[HSE06 on r²SCAN+rVV10 geometries] a bilayer of α-In2Se3-type In2S3 (fourfold side down) on α-In2Se3-type In2S3 (fourfold side up) in AcBbA BcCaB stacking, under a vertical pressure of 4 GPa, sites lettered from the bottom, anions in capitals (remark: not checked against measurements; a layer's own planes slip at some shifts, so it may keep its form only by symmetry): interlayer electrostatic potential difference (top minus bottom, averaged over each layer's atoms) = 45.3 mV